Calculated properties

GaAl3P4 (P-43m), Rh on Al's site, an ordered alloy
functional: DFT (r2SCAN)
QTAIM charge of the Rh atom with the defect in the +2 charge state: 0.03 e
QTAIM charge of the Rh atom with the defect in the +1 charge state: 0.04 e
QTAIM charge of the Rh atom with the defect in the -1 charge state: 0.06 e

As2Se3 (C2/m), Rh on As's site, on the 4i site with 6 Se neighbours at a mean 2.68 Å
functional: r2SCAN+rVV10
QTAIM charge of the Rh atom with the defect in the 0 charge state: 0.37 e